DFT results

Within HSE06 on r2SCAN geometries, a Ga atom (with a share of the trapped electrons; neighbours O at 1.90, 1.94, 1.96 and 2.14 Å; nearest metal In at 2.60 Å; 2.17 Å from the defect) at an O vacancy with one H 2.3 Å away (charge -1; as H on metal; the missing O was bonded to 2 In and 2 Ga; the metals nearest to the vacant site are In at 1.8 Å, Ga at 2.2 Å, In at 2.4 Å, Ga at 2.4 Å and In at 2.8 Å) in amorphous mixed oxide of indium, gallium and zinc in the atomic proportions 3:2:1 (remark: such values missed their lab check; a learned potential made the glass; metals trap two of the electrons, and in HSE06 such forms are almost never as stable as charge +1; the sign means little, as η is near 1) is found to have a ⁷¹Ga quadrupolar coupling constant C_Q of -16.4 MHz and a quadrupolar asymmetry parameter η$_Q$ of 0.94. A Ga atom (bonded to 4 O at 1.81 to 1.92 Å) in amorphous In-Ga-Zn oxide (In:Ga:Zn = 1:2:1) (defect-free, quenched sample 5) was studied in LAK on r2SCAN geometries (remark: such values missed their lab check; a learned potential made the glass), where its ⁷¹Ga quadrupolar coupling constant C_Q equals -12.1 MHz.